Simulation summary

r²SCAN gives Cu3Mn (space group P4/mmm) a formation energy from the elements of -0.01 eV atom⁻¹.
r²SCAN predicts that Ni3Hf3Sb4 (space group I-43d) has a magnetic moment per atom of 0.00 μ_B/atom.
HSE predicts that Co2Ge3Te3 (space group R-3) has a calculated min. direct gap of 0.85 eV.
r²SCAN gives Na2RbPO4 (space group Pna2_1) a hydrostatic piezoelectric coefficient d_h of 0.9 pC/N, a lowest principal piezoelectric d coefficient (E ∥ polar axis) of -3.9 pC/N, a largest shear piezoelectric strain constant of 25.0 pC/N and a max. thickness-shear k² of 11.6 %.
Boltzmann equation in r2SCAN+rVV10 gives HgCu2SiTe4 (space group I-42m) (temperature: 300) an average lattice thermal conductivity at 300 K from the Boltzmann transport equation with r2SCAN of 2.61 W/(m K), a r2SCAN BTE phonon thermal conductivity κ_ph in the direction of poorest heat conduction at 300 K of 2.13 W/(m K), a lattice thermal conductivity anisotropy ratio κ_max/κ_min at 300 K (BTE, r2SCAN) of 1.34, a mean phonon Γ/ω at 300 K (r2SCAN BTE) of 2.14 % and a coherence fraction κ_C/(κ_P + κ_C) at 300 K from r2SCAN BTE calculations of 3.23 %.
r²SCAN gives Ti4AlN5 (space group P3m1) a mass per unit volume of 4.91 g/cm^3, a signed distance to the hull of all other phases (positive above) of 131 meV atom⁻¹, a cohesive energy E_c of 6.38 eV atom⁻¹ and a Fermi-level density of states of 0.34 per eV per atom.
r²SCAN gives MgGeTeO6 (space group P312) a formation energy from the elements of -1.67 eV atom⁻¹.
GGA-PBEsol predicts that ThTbSe2 (space group R-3m) (remark: 4f moments left out) has a magnetic moment per atom of 0.00 μ_B/atom.